When In3Al3Sb5As [P3m1] is calculated with PET-OMAD-S (machine-learned potential), the elastic tensor component C44 is 19.66 GPa, the Poisson's ratio (Voigt–Reuss–Hill average) is 0.291, the calculated Vickers hardness (empirical relation) is 3.443 GPa, the longitudinal acoustic velocity (polycrystalline average) is 3.930 km/s, the speed of sound (shear waves, polycrystal) is 2.135 km/s and the Debye temperature ΘD from the average sound velocity is 226.5 K.

When L12 Cu3Pt (+1% uniaxial strain along [110]) is calculated with PET-OMAD-S (machine-learned potential), the volume per atom is 12.4 Å^3/atom.

When hexagonal cesium vanadium iodide (CsVI3) [P63/mmc] is calculated with r2SCAN meta-GGA (remark: not the ground state), the lowest zone-centre optic mode frequency (negative when imaginary) is 23.21 cm⁻¹.

We ran r2SCAN meta-GGA on Cd3HgSb4As2P2 [Cm] and found that its DOS within ~0.4 eV of EF is 0.371 states/eV per atom, its maximum zone-centre vibrational frequency of the computational cell is 233.6 cm⁻¹ and its ΔH_mix relative to Cd3HgSb4As4 (R3m) and Cd3HgSb4P4 (R3m) is 3.693 meV per atom.

We ran HSE06 hybrid DFT on orthorhombic ordered Mg0.75Cd0.25O [Pmmm] (+1.5% uniaxial strain along [100], other dimensions held) and found that its theoretical E_gap is 3.35 eV.

We ran DFT (PBEsol) on alpha-strontium metasilicate (+3.6% biaxial strain in the (001) plane, other dimensions held) and found that its average in-plane stress (tensile positive) is 4.739 GPa.

We ran DFT (PBEsol) on ZnTiF6 [Fm-3m] (+3% biaxial strain in the (001) plane) and found that its volume per atom is 15.3 Å^3/atom.

When tetragonal W-Ir-Pt compound W2IrPt [P4/mmm] is calculated with DFT (PBEsol), the volume per atom is 14.9 Å^3/atom.

When trigonal Ga3NP2 [P3m1] is calculated with r2SCAN meta-GGA, the ρ_calc is 4.589 g/cc, the ⟨dNN⟩ is 2.156 Å, the cell length a is 3.648 Å, the c-axis lattice parameter is 8.951 Å and the average N-site bond length (4 nearest neighbors) is 2.119 Å.

When rock-salt CaO [Fm-3m] (-1.6% uniaxial strain along [110]) is calculated with DFT (PBEsol), the strain energy Es is 2.299 meV per atom and the σ_uniaxial (tensile > 0) is -3.179 GPa.

When cubic Ba2MgO6Se [Fm-3m] is calculated with HSE06 hybrid DFT, the volume per atom is 12.5 Å^3/atom.

We ran DFT (PBEsol) on hexagonal hafnium digermanide [P6222] (on the lattice of TaGe2) and found that its lowest zone-centre optic mode frequency (negative when imaginary) is 86.73 cm⁻¹.